According to r²SCAN, osmium-189 Mössbauer spectra of PtOsSc2 (space group Fm-3m) has an Os isomer shift relative to a ¹⁸⁹Ir source of -1.07 mm/s and an osmium nuclear quadrupole coupling e²Qq of 0.00 mm/s.
At the r²SCAN level, MoSnMgO6 (space group P42nm) shows an electron effective mass in the ab plane of 1.6 m_0 and a conduction-band effective mass along c of 0.61 m_0.